We ran r²SCAN+rVV10 on orthorhombic Cu2 Ra1 S4 Ti1 (space group Ama2) and found that its shear modulus is 22 GPa and its Young's modulus is 57 GPa.
We ran r²SCAN+U on Ca3CrO5 (space group P4/nmm) and found that its shear modulus is 43 GPa and its Young's modulus is 113 GPa.
We ran DFT (PBEsol) on tetragonal C1 N2 Nb4 (space group I4/mmm) and found that its shear modulus is 158 GPa and its Young's modulus is 399 GPa.
When cubic Ga16 Hf6 Ni7 (space group Fm-3m) is calculated with DFT (r2SCAN), the shear modulus is 73 GPa and the Young's modulus is 188 GPa.